Calculated properties

* InGaZnO4 in the amorphous state, H atom (neighbours Ga at 1.67 Å (which has 4 O), In at 2.03 Å (5 O); nearest O at 2.49 and 2.50 Å) at an O vacancy holding two H (charge 0; as two H on metals; the missing O was bonded to 2 In, 1 Ga and 1 Zn; nearest metals Ga at 2.1 Å, In at 2.2 Å, Zn at 2.3 Å, In at 2.5 Å and Zn at 3.2 Å): r2SCAN meta-GGA (remark: such values missed their lab check, which had only other elements; a learned potential made the glass) quadrupole coupling C_Q of ²H 0.049 MHz, field-gradient asymmetry η 0.61